First-principles data

We ran B2GP-PLYP-D3(BJ)//ωB97X-D3(BJ) on the gas-phase dissociative electron attachment e⁻ + InMe3(OMe2) → InMe2(OMe2) + CH3⁻ (remark: not checked against measurements) and found that its 0 K thermochemical limit for the reaction is 2.81 eV. When adsorbed CH2NH on Mo(110) is calculated with optB88-vdW//rev-vdW-DF2 (remark: the same calculation in rev-vdW-DF2 missed its lab check), the ΔE_ads (negative for stable adsorption) is -2.56 eV and the formation energy E_f with respect to gaseous CH4, NH3 and H2 is -0.22 eV. When the reaction Ir(acac)(CO)2* → Ir(CH3C(O)CC(CH3)O)(CO)2* + H* on Ir(111) precovered with 5.6 CO per nm² (1.61 nm² cell, acac: acetylacetonate) is calculated with harmonic transition-state theory on optB88-vdW//rev-vdW-DF2 (remark: the same calculation in rev-vdW-DF2 missed its lab check on clean surfaces' barriers), the 200 °C forward rate constant, log10(k/s⁻¹) is 0.0, the 300 °C forward rate constant, log10(k/s⁻¹) is 2.2, the 400 °C forward rate constant, log10(k/s⁻¹) is 3.7, the 300 °C reverse rate constant per site at unit coverages, log10(k/s⁻¹) is -1.8 and the log10(sr) at 300 °C, with sr the reactive sticking coefficient without blocking by the layer is 0.0. We ran PBEsol on HSE06 geometries on C_Si–Au_Si in diamond cubic Si (Fd-3m, cubic) (charge 0, spin 1/2, about Cs symmetry, nucleus: Si with 3 Si at 2.34 to 2.40 Å and 1 Au at 2.47 Å, 3.75 Å from the atom with the most spin, mean of 2 alike) (remark: the isotropic part lacks core polarization) and found that its Fermi-contact hyperfine coupling a for silicon-29 is -23.6 MHz and its axial component b of the ²⁹Si hyperfine tensor (A∥ = a + 2b) is -5.82 MHz. When wurtzite GaN with Mg on 2.08% of the cation sites and O on 2.08% of the anion sites (stress-free, one quasi-random Ga47MgN47O cell) is calculated with GGA-PBEsol (remark: not checked against measurements), the a is 3.186 angstrom and the lattice parameter c is 5.187 angstrom. When an O atom (bonded to 2 Ga and 1 Zn; 3.88 Å from the defect) at an O vacancy holding one H (charge -1; as H on metal; the missing O was bonded to 2 In and 1 Zn; nearest metals In at 2.0 Å, In at 2.1 Å, Zn at 2.4 Å, Ga at 2.8 Å and Ga at 2.9 Å) in amorphous InGaZnO4 is calculated with r²SCAN (remark: not checked against measurements; a learned potential made the glass; metals trap two of the electrons, and in HSE06 such forms are almost never as stable as charge +1; without the cell's charged background, about 0.2 eV higher per unit of positive charge; with the core hole its sign may differ), the O 1s BE shift (initial state only) vs. mean O BE of the defect-free film is 0.12 eV and the initial-state contribution to the O 1s binding energy shift, referenced to the same atom with no defect present is 0.02 eV. We ran HSE06 on the point defect Li_i in MgO (Fm-3m, cubic) (in the lowest form on its migration path) (remark: not checked against measurements) and found that its charge-state +1 relaxation volume, Fermi level pinned to the valence band edge is 8.6 Å³ and its V_rel (q = +1, EF = CBM) is 18.9 Å³. We ran ωB97M-V//r2SCAN+rVV10 on H2 adsorbed on a full inhibitor layer of hexafluoroacetylacetone (enol) (bound by Hhfac + NH2* → C5HO2F6* + NH3; 1.7 per nm²) on a-Si3N4 with an areal density of 4.3 per nm² for NH2 and 4.3 per nm² for NH (1.16 nm² cell) (remark: r2SCAN+rVV10 missed its lab check on layers' densities and losses; one patch of a glass that a learned potential made; the slab has a lower form) and found that its E_ads of the molecule (negative = bound) is -0.07 eV. When HfO2:Ba (Pca2₁, 6.25% cation-site substitution, 3.12% of O sites vacant for charge balance) ((001) film at +2% biaxial strain, one quasi-random Hf30Ba2O62 cell) is calculated with LDA (remark: not checked against measurements), the calculated E_gap (counting any defect levels) is 3.69 eV. We ran G₀W₀@r2SCAN + r2SCAN relaxation energies on Y on C's site in 4H-SiC (P63mc) (on the 2a site with 4 Si neighbours at a mean 1.89 Å) (remark: a charge may not be stable; an unsure finite-size correction; less sure for a partly filled d or f shell; the host's gap may be too narrow; not converged with the cell's size; not checked against measurements) and found that its transition level ε(+5/+4) measured from the VBM is -0.04 eV. When the reaction Ru(cymene)(chd)* → Ru(cyclo[C(C(CH3)2)CHCHC(CH3)CHCH])(chd)* + H* on Ru(0001) precovered with 0.6 cymene per nm² (1.59 nm² cell, chd: 1,3-cyclohexadiene, cymene: p-cymene) is calculated with harmonic transition-state theory on rev-vdW-DF2 (remark: this method missed its lab check on clean surfaces' barriers; may be too fast, as any rise to the separated fragments isn't counted), the 200 °C forward rate constant, log10(k/s⁻¹) is 11.3, the 300 °C forward rate constant, log10(k/s⁻¹) is 11.6 and the 400 °C forward rate constant, log10(k/s⁻¹) is 11.8. We ran r²SCAN on an O atom (bonded to 2 In and 2 Zn at 2.03 to 2.22 Å) in amorphous indium-zinc oxide (1:1 In:Zn) (defect-free, quenched sample 4) (remark: such values missed their lab check; a learned potential made the glass) and found that its ¹⁷O quadrupolar coupling constant C_Q is 1.87 MHz and its asymmetry ηQ of the quadrupole coupling tensor is 0.34. When the gas-phase reaction MoOF4 + Si(NH2)3 → MoF4 + Si(O)(NH2)3 (second reactant: a molecular model of a K centre, which is a threefold Si with an unpaired electron; surface modeled: silicon nitride) is calculated with ωB97X-D3(BJ), the Hirshfeld charge of Mo in the first product is 1.01 e, the interatomic distance R(Si-O) of the newly created bond in the second product is 1.67 angstrom, the Mayer bond order (MBO) of the newly formed Si–O bond in the second product is 1.16 and the Si Hirshfeld charge (product 2) is 0.47 e. We ran r2SCAN+rVV10 on Ge-substituted polar orthorhombic ZrO2 (6.25% of cation sites) with plane-by-plane dopant filling of adjacent cation planes normal to the Pca2_1 c axis (stress-free, Zr30Ge2O64 cell, uniform polarization reversal with oxygen crossing the cation planes, through Pbcm) and found that its volume per cation site (TS) is 32.68 Å³ and its calculated E_gap (at the transition state) is 3.84 eV. We ran r²SCAN on Fe on In's site in bixbyite In2O3 (Ia-3) (on the In site with 6 O neighbours at a mean 2.18 Å, net spin 3 μB at charge +2 and 4 μB at charge +1, in a metastable form at charge +1) (remark: a lower electronic state was found; such values missed their lab check) and found that its effective phonon energy at charge +2, +2/+1 configuration coordinate is 33 meV, its Franck–Condon relaxation energy in charge state +1 after a vertical transition from charge state +2 is 0.99 eV, its HR factor, q = +1, starting at the q = +2 geometry is 27 and its effective phonon energy at charge +1, +2/+1 configuration coordinate is 33 meV. We ran r²SCAN on an O atom (bonded to 1 In, 1 Ga and 2 Zn; 3.39 Å from the defect) at an O vacancy holding two H (charge +2; as one H on metal and a hydroxyl; the missing O was bonded to 2 In, 1 Ga and 1 Zn; nearest metals Zn at 1.9 Å, In at 2.2 Å, Ga at 2.4 Å, In at 2.6 Å and Zn at 3.2 Å) in In-Ga-Zn oxide (amorphous, 2:1:2 metal atomic ratio) (remark: such values missed their lab check; a learned potential made the glass) and found that its ¹⁷O quadrupolar coupling constant C_Q is 3.24 MHz and its asymmetry ηQ of the quadrupole coupling tensor is 0.60. When one H2 molecule in TiSi2O6 in non-crystalline form (at one cell's lowest site, centred 2.41 Å from the nearest atom of the undisturbed glass, closest contact H to O 2.29 Å) is calculated with PBE0-D3(BJ) on r2SCAN+rVV10 geometries (remark: not checked against measurements; a learned potential made the glass), the solution energy E_sol (gas-phase reference, negative = bound) is -0.18 eV. When the reaction ZrCp(NMe2)3 → C11H22N3Zr* + H* (by C-H scission; ZrCp(NMe2)3 = (cyclopentadienyl)tris(dimethylamido)zirconium) at a full inhibitor layer of aniline (bound by aniline → C6H6N* + ½ H2; 2.0 per nm²) on bare W(110) surface (1.48 nm² cell, gas at 10 Pa) is calculated with transition-state theory on optB88-vdW//r2SCAN+rVV10 (remark: not checked against measurements; with estimated vibrations), the log10 of the backward rate constant (s⁻¹) at 250 °C is 6.2 and the log10 of the reaction probability per surface collision at 250 °C is -5.6. When the gas-phase dissociative electron attachment e⁻ + BH2(SiMe3) → BH2 + SiMe3⁻ is calculated with ωB97M-V//ωB97X-D3(BJ) (remark: not checked against measurements), the 0 K thermochemical limit for the reaction is 2.87 eV. When the tetragonal (P42/nmc) phase of HfO2 doped with Gd on 12.5% of cation sites, with 3.12% of the O sites vacant for charge compensation (clamped to the polar phase's (001) plane at -2% biaxial strain, in its own lowest orientation, one quasi-random Hf28Gd4O62 cell) is calculated with r2SCAN+rVV10 (remark: the tetragonal cell is distorted, and is tetragonal only on average), the mean Born charge of gadolinium is 4.03 e, the mean Born charge of hafnium is 5.20 e and the mean Born charge of oxygen is -2.61 e. When (cyclopentadienyl)tris(dimethylamido)hafnium adsorbed on a full inhibitor layer of (dimethylamino)trimethylsilane (bound by SiMe3(NMe2) + H* → SiC3H9* + C2H7N; 2.5 per nm²) on amorphous HfO2 with 6.7 OH per nm² (1.19 nm² cell) is calculated with transition-state theory on ωB97M-V//r2SCAN+rVV10 (remark: not checked against measurements; one patch of a glass that a learned potential made; with estimated vibrations), the Ea(molecular desorption, 250 °C) in the Arrhenius rate law is 0.90 eV, the log10 of the molecular desorption rate constant in s⁻¹ at 150 °C is 8.3, the log10 of the molecular desorption rate constant in s⁻¹ at 250 °C is 10.4 and the log10 of the molecular desorption rate constant in s⁻¹ at 350 °C is 11.8. When the *Al(CH3CH(CH2)CH3)3 + *ScBr3 → *Al(CH3CH(CH2)CH3)3Br + *ScBr2 step over the Al–Sc-terminated Al3Sc (111) facet is calculated with r2SCAN+rVV10//rev-vdW-DF2 (remark: this method puts whole depositions too far uphill), the reaction energy for separately adsorbed reactants and products is 1.06 eV. When the model's only O atom bonded to five Hf in the amorphous HfO2 in a stack of amorphous HfO2 between TaN(001) electrodes with 4.8 more O per nm² is calculated with PBEsol on r2SCAN geometries (remark: atoms' shifts narrowly missed their lab check; one small model of the interface; the stack has a lower, rebuilt form; the shift's zero is unsure by a few tenths of an eV), the initial-state O 1s binding-energy shift (relative to the mean line 3 to 5.5 Å from the metal in the amorphous HfO2) is 0.33 eV. When the aqueous-phase reaction of HF2⁻ with Si(SiH3)2(OH)-SiH3 (Si cluster model) that breaks the Si-Si bond (1 further explicit water, etchant at 1 mol/L, associative path) is calculated with ωB97M-V/SMD//B3LYP-D4 (remark: this method missed its lab check; no saddle was found, so a constrained structure stands in for it; with so few waters the separated reactants lie too high, so the etchant seems too reactive), the electronic energy of TS2 (Si–Si bond cleavage) relative to separated reactants is 19.2 kJ mol⁻¹.